crystal & case & theory & remark & result \\
\hline
Si-H/NH-terminated β-Si$_3$N$_4$(0001) (6.0 and 6.0 nm⁻², respectively) & reaction N-H* + Ru(EtCp)2 → N-Ru(EtCp)* + EtCpH (Ru(EtCp)2 = bis(ethylcyclopentadienyl)ruthenium), cell footprint 1.50 nm², gas pressure set to 10 Pa & transition-state theory on HSE06-D3(BJ)//r²SCAN+rVV10 & r2SCAN+rVV10 missed its lab check on sticking probabilities; other bonds change too; with estimated vibrations & log10 of the net rate per site in s⁻¹, ignoring competing reactions (150 °C) -29.0; log10 of the net rate per site in s⁻¹, ignoring competing reactions (250 °C) -23.7; log10 of the net rate per site in s⁻¹, ignoring competing reactions (350 °C) -20.0; log10 of the net rate per site in s⁻¹, ignoring competing reactions (450 °C) -17.3 \\
amorphous HfO$_2$ with 6.7 OH/nm² & reaction FC6H4NH2* → FC6H4NH2 at a full inhibitor layer of FC6H4NH2 (bound by FC6H4NH2 + OH* → C6H5NF* + H2O; 3.3 per nm²), 1.19 nm² of surface per supercell & rev-vdW-DF2//r²SCAN+rVV10 & r2SCAN+rVV10 missed its lab check on layers' densities and losses; one patch of a glass that a learned potential made; the saddle may be that of another motion & activation barrier 0.35 eV \\
clean (0001) facet of Ru & tris(acetylacetonato)ruthenium adsorbed on a full inhibitor layer of bis(dimethylamino)dimethylsilane (bound by SiMe2(NMe2)2 → SiC6H17N2* + ½ H2; 1.9 per nm²), less one molecule per cell,, 1.57 nm² of surface per supercell & optB88-vdW//r²SCAN+rVV10 & not checked against measurements; it binds more strongly between the inhibitors & molecular adsorption energy (negative if bound) -1.56 eV \\
amorphous Si2N2O with 1.7 NH2, 3.4 OH and 3.4 NH per nm² & reaction O-H* + RuCp2 → O-Ru(C5H5)* + CpH (RuCp2 = bis(cyclopentadienyl)ruthenium), 1.18 nm² cell & r²SCAN+rVV10 & this method missed its lab check on barriers; its edge-sharing tetrahedra may be unusually reactive; one patch of a glass that a learned potential made; the slab has a lower form & activation barrier (from the adsorbed state) 2.29 eV; transition-state energy (relative to the separated reactants) 1.47 eV \\